Within PBEsol, the band of the C-H stretch of CH3 bonded to Si (one mode per cell) at the reacting site after the step O-H* + HfCl4 → O-HfCl3* + HCl on silylated α-cristobalite SiO2(101) (OSiMe3 coverage 2.4 nm⁻², OH coverage 2.4 nm⁻²) (1.6 nm² cell) (remark: one of several forms of this termination; the product may have lower forms) is found to have a mean bond distance of the stretching bonds of 1.104 Å.